Calculated properties

Task: estimate the PBEsol result for the (110) Mn2FeGe surface [F-43m] (10.0 Å thick film) (remark: doubtful).
Answer: WF 4.73 eV

Q: What does r2SCAN give for the (11-20) SrMgAu2Zn2 surface [P-3m1] (9.0 Å thick film)?
A: The E_surf is 0.95 J/m^2.

Task: estimate the HSE06 result for barium-site sodium (10-fold site) in Ba3SiO5 [I4/mcm] (site fraction 1/12) (remark: doubtful: it includes the strain energy of another functional's geometry).
Answer: ΔE_sub 4.73 eV

Task: estimate the HSE06 result for the (10-10) Sc3Ru2PdIn3 surface [P-62m] (13.2 Å thick film) (remark: doubtful: it includes the strain energy of another functional's geometry).
Answer: E_surf 1.39 J/m^2

Q: What does rMS-RPBEl give for a neutral Tl vacancy (site 2 of 2) in RbLaTl2I6 [R3] (30-atom cell)?
A: The total magnetic moment per cell is 1 μ_B and the maximum local spin moment is 0.088 μ_B.

Q: What does PBEsol give for the (110) Heusler ZrCo2Al surface (10.6 Å thick film)?
A: The WF is 4.16 eV.

Task: estimate the HSE06 result for a (100) slab of IrSn4 (roughly 13 Å in thickness, outermost Sn sites occupied by Pb).
Answer: calculated band gap Eg 0.00 eV

Q: What does HSE06 give for a neutral vacant zinc site (site 1 of 3) in Hg2Zn5Te7 [I-4m2] (28-atom simulation cell)?
A: The calculated widest band gap in the vicinity of the Fermi level is 0.962 eV and the calculated energy gap between occupied and unoccupied states is 0.000 eV.

Task: estimate the MS-PBEl result for Ba4Te3Se [Im-3m] (remark: doubtful: the cell and its end members may not have kept one structure).
Answer: mixing energy relative to BaTe and BaSe in the Pm-3m structure 22.47 meV atom⁻¹

Q: What does HSE06 give for the (100) Pt7AlGe2 surface [I4/mmm] (4.0 Å thick film) (remark: doubtful: it includes the strain energy of another functional's geometry)?
A: The E_surf is 1.73 J/m^2.

Q: What does PBEsol give for RhCoP [P4/nmm]?
A: The bulk elastic modulus is 261 GPa.

Q: What does OFR2 give for MoPt2Cu [P4/mmm]?
A: The density of states N(E) averaged over approximately EF ± 0.4 eV is 0.607 states/eV per atom.

Q: What does PBEsol give for the (100) W2IrRh surface [I4/mmm] (7.7 Å thick film)?
A: The E_surf is 3.65 J/m^2.

Task: estimate the r2SCAN+D3(BJ) result for the (100) Rb2TiF5 surface [Immm] (10.0 Å thick film).
Answer: ionization potential 1.84 eV

Task: estimate the LDA result for the (11-20) YNiAl4Ge2 surface [R-3m] (10.2 Å thick film) (remark: doubtful: it includes the strain energy of another functional's geometry).
Answer: E_surf 1.49 J/m^2

Q: What does r2SCAN give for a neutral Ga vacancy in ZrNi4Ga [F-43m] (24-atom cell)?
A: The average displacement of first-nearest-neighbor atoms away from the defect site is -0.015 Å and the maximum host-atom displacement is 0.152 Å.